Computed values

Formula & Symmetry & Functional & Result \\
\hline
Ba$_{6}$Ag$_{2}$Ga & Fmmm, no. 69 & r2SCAN+rVV10 & ħω_p 2.54 eV; rms Fermi velocity ⟨v_F²⟩^(1/2) 3.37 ×10⁵ m/s; λ × ρ$_{0}$ 27.5 ×10⁻¹⁶ Ω m²; lowest Drude plasma frequency 2.39 eV; Drude plasma energy (maximum over directions) 2.78 eV; ρ × λ (best axis) 23.1 ×10⁻¹⁶ Ω m² \\
Ca2InGa2 & C2/m & r2SCAN & average Bader volume of Ca 15.8 Å3; average Bader volume of In 30.2 Å3; average Bader volume of Ga 31.4 Å3 \\
TlIrF$_{6}$ & R$\bar{3}$m, no. 166 & r2SCAN & effective hole mass parallel to the ab plane 5.8 m_0; c-axis hole effective mass 3.3 m_0 \\
Ni$_{2}$Ga$_{3}$ & P$\bar{3}$m1, no. 164 & r2SCAN & shear modulus μ 76.8 GPa; elastic modulus (E) 196 GPa; Poisson's ratio 0.27; crystal density 7.98 g/cm^3; bulk modulus 143 GPa; Ranganathan–Ostoja-Starzewski anisotropy index 0.19 \\
Ru2AlGe & Pmma & r2SCAN & perceptual lightness L* 66; a* -4; CIELAB yellow-blue coordinate b* -10; CIE 1976 a,b chroma 11 \\
Ba$_{4}$PtAu & C2/c, no. 15 & r2SCAN+rVV10 & DOS(E$_{F}$) 0.74 per eV per atom \\
C$_{8}$H$_{7}$ClFNO & Cc, no. 9 & r2SCAN+rVV10 shifted to the HSE06 gap & refractive index at 589 nm in a direction 42° from the a axis 1.59; refractive index along the b axis at 589 nm 1.85; n (λ = 589 nm, E at 47° to c) 1.89 \\
Ag$_{2}$Sc$_{2}$HfS$_{6}$ & P$\bar{3}$1m, no. 162 & r2SCAN & calculated minimum vertical band gap in the presence of SOC 1.61 eV \\
PbZnIn$_{2}$O$_{6}$ & R3, no. 146 & r2SCAN & electron effective mass m* 0.17 m_0 \\
Zr$_{5}$CuIn$_{3}$ & P$\bar{6}$2m, no. 189 & r2SCAN & shear modulus μ 50.5 GPa; elastic modulus (E) 131 GPa; Poisson's ratio 0.29; crystal density 7.43 g/cm^3; bulk modulus 105 GPa; Ranganathan–Ostoja-Starzewski anisotropy index 0.23 \\
CdFeSnO$_{4}$ & Imma, no. 74 & HSE06 & magnitude of the largest Fe magnetic moment within atomic spheres 3.48 μ_B \\
SrVHTeO$_{6}$ & P2$_{1}$/c, no. 14 & r2SCAN shifted to the HSE06 gap & static index of refraction (electronic only) 1.94; optical permittivity ε$_{opt}$ 3.77; n(589 nm) 1.99; birefringence in the long-wavelength limit 0.071; birefringence at 589 nm 0.085; Abbe number 26 \\